Computed values

Formula	Space group	System	Functional	Remark	Result
the reaction Rh(acac)3(g) + 9 H2O(g) → Rh(s) + 15 CO(g) + 39/2 H2(g)	-	acac: acetylacetonate	r2SCAN+rVV10//rev-vdW-DF2	this method missed its lab check, putting depositions too far uphill	ΔE_elec of reaction 27.42 eV; ΔG_rxn (200 °C, each gas at 1 bar) 6.77 eV; ΔG_rxn (300 °C, each gas at 1 bar) 3.42 eV; ΔG_rxn (400 °C, each gas at 1 bar) 0.06 eV
one Pd atom on free-standing graphene with a single C vacancy	-	-	HSE06+rVV10 on r2SCAN+rVV10 geometries	not checked against measurements; leaving the opening costs more	permeation barrier across the sheet, referenced to the landing site 3.46 eV
gaseous BMe2(NEt2)⁺	-	doublet, cation of: (diethylamino)dimethylborane	ωB97X-D3(BJ)	-	q_Hirshfeld(B) 0.26 e; Hirshfeld charge on each CH3 ligand 0.05 e; sum of Hirshfeld atomic charges over the diethylamido ligand 0.66 e; spin population (Hirshfeld) of the boron atom 0.04; Hirshfeld spin population per CH3 ligand 0.04; diethylamido ligand spin population (Hirshfeld) 0.88
amorphous In-Ga-Zn-O (In:Ga:Zn = 4:2:3)	-	In atom (bonded to 5 O; to 6 O without the defect; 3.04 Å from the defect) at interstitial H (charge -1; as a hydroxyl; nearest metals Zn at 2.5 Å, Zn at 2.5 Å, In at 2.6 Å, In at 2.9 Å and In at 3.0 Å)	HSE06 on r2SCAN geometries	such values missed their lab check, which had only other elements; a learned potential made the glass; it may ionize in a larger cell; metals trap two of the electrons, and in HSE06 such forms are almost never as stable as charge +1	¹¹⁵In quadrupolar coupling constant C_Q -330 MHz
am-InGaZnO4	-	In atom (bonded to 5 O; 3.47 Å from the defect) at interstitial H (charge -1; as H on metal; nearest metals Zn at 1.6 Å, Zn at 1.7 Å, Zn at 3.0 Å, Ga at 3.1 Å and Zn at 3.2 Å)	DFT-r2SCAN	such values missed their lab check, which had only other elements; a learned potential made the glass; usually not the lowest form at this charge	¹¹⁵In quadrupolar coupling constant C_Q 270 MHz; asymmetry parameter of the nuclear quadrupole interaction 0.70
gaseous diethyl ether (Et2O)	-	O atom (bonded to 2 C), one molecule in free space	r2SCAN on r2SCAN+rVV10 geometries	-	initial-state Bader charge of O (no core hole) -1.14 e; atoms-in-molecules (AIM) charge on O with the core vacancy present and its charge counted -0.65 e
the gas-phase ligand exchange AlF3 + SiH2Cl2 → AlHF2 + SiHCl2F	-	-	ωB97M-V//ωB97X-D3(BJ)	not checked against measurements	H(TS) − H(separated reactants) at 298 K on the singlet (S = 0) surface 28.8 kJ/mol
zirconium trialuminide (Al3Zr)	I4/mmm	hop of a host Al atom into an adjacent Al vacancy, Al(4d) → Al(4e), d = 2.93 Å, Δr = (-0.5, 0, 0.12) in fractional coordinates, D0_23	RPBE	not checked against measurements	activation barrier for the jump 1.01 eV; energy barrier for the reverse jump 0.53 eV
W(Ti) Σ3 (111)/[1-10] symmetric tilt grain boundary, bcc W host with Ti at the boundary	-	solute at its minimum-energy site, area per solute 0.70 nm²	DFT-r2SCAN	-	distance from the Ti solute to the nearest W atom 2.90 Å; Bader charge of solute Ti 1.37 e; magnetic moment of the Ti solute (Hirshfeld) 0.00 μ_B; Voronoi atomic volume of segregated Ti 19.3 Å^3
a-TiO2 (4.1 OH/nm²)	-	reaction OH* + AcOH → OAc* + H2O (AcOH = acetic acid), supercell area of 1.46 nm²	r2SCAN+rVV10	one patch of a glass that a learned potential made	H–O separation at the saddle point for the bond that forms 1.12 Å; Ti–O separation at the saddle point for the bond that forms 3.07 Å; d_TS(O–H) of the bond cleaved in the reaction 1.32 Å; d_TS(Ti–O) of the bond cleaved in the reaction 2.03 Å; lower bound for the imaginary normal-mode frequency of the first-order saddle point 153 cm-1; zero-point energy of the transition state less that of the separated reactants -0.01 eV
gaseous PdMe2	-	name: dimethylpalladium	binary-encounter-Bethe (BEB) theory on Hartree-Fock orbitals with an ωB97M-V threshold	not checked against measurements; Hartree-Fock's electronic state may differ from DFT's	electron-impact TICS at 10 eV 0.326 Å²; electron-impact TICS at 12 eV 0.765 Å²; electron-impact TICS at 15 eV 2.09 Å²; electron-impact TICS at 20 eV 4.80 Å²; electron-impact TICS at 30 eV 8.43 Å²; electron-impact TICS at 50 eV 11.4 Å²
amorphous Si46N32C26H28 (SiCN:H, [H] = 21 at.%)	-	reaction Si-N + NH3 → Si-NH2 + H-N of one molecule with one Si-N bond, at one 1.84 Å bond picked for a low transition state, with the attacked Si bonded to 1 N and 3 C, and the leaving N to 3 Si at angles of 84° and 132° to the bond, in the product	r2SCAN+rVV10	the glass is a bond-switching model	q_Bader(attacked Si) 2.84 e; atoms-in-molecules (AIM) net charge of the leaving nitrogen -2.00 e; net atomic charge of the molecule's N from Bader analysis -1.62 e; transferred-H Bader charge 0.47 e
reaction Ti(Cp)* → Ti(cyclo[CCHCHCHCH])* + H* on Si-terminated C49-TiSi2(021) (axes a < c < b)	-	-	optB88-vdW//rev-vdW-DF2	this method puts whole depositions too far uphill	reaction energy at infinite separation of the adsorbed species 0.38 eV
a-SiO2 (4.1 OH/nm²)	-	MoO2Cl2 adsorbed on a full inhibitor layer of 2,2,6,6-tetramethyl-3,5-heptanedione (enol) (bound by Hthd + OH* → C11H19O2* + H2O; 1.4 per nm²), less one molecule per cell,, supercell area of 1.45 nm²	transition-state theory on r2SCAN+rVV10	not checked against measurements; one patch of a glass that a learned potential made; the slab has a lower form; with estimated vibrations	Arrhenius parameter E_a of molecular desorption at 400 °C 0.97 eV; log10(A_des / s⁻¹) for molecular desorption at 400 °C 17.9; log10 of the rate constant for non-dissociative desorption in s⁻¹ at 250 °C 8.5; log10 of the rate constant for non-dissociative desorption in s⁻¹ at 400 °C 10.6; log10 of the rate constant for non-dissociative desorption in s⁻¹ at 550 °C 11.9
amorphous In-Ga oxide (In:Ga = 3:1)	-	Ga atom (neighbours O at 1.80, 1.81 and 1.90 Å; nearest metal Ga at 3.03 Å; 1.95 Å from the defect) with the most spin in its sphere at an O vacancy (charge +1; the missing O was bonded to 2 In and 1 Ga; nearest metals Ga at 2.0 Å, In at 2.3 Å, In at 2.4 Å, Ga at 2.9 Å and In at 3.5 Å)	HSE06 on r2SCAN geometries	not checked against measurements; a learned potential made the glass; it may ionize in a larger cell; this method's Ga and In couplings were 30 to 70% too small in two measured radicals; the isotropic part lacks core polarization; this form is never the stable one in HSE06	A_iso(⁶⁹Ga) 1170 MHz; smallest-magnitude ⁶⁹Ga A-tensor principal value 1129 MHz; principal ⁶⁹Ga hyperfine coupling constant of intermediate magnitude 1130 MHz; principal value of A(⁶⁹Ga) with the largest magnitude 1251 MHz
gas-phase dissociative electron attachment e⁻ + InH2(OiPr) → InH2 + OiPr⁻	-	-	PBE0-D3(BJ)//ωB97X-D3(BJ)	not checked against measurements	0 K thermochemical threshold energy 1.58 eV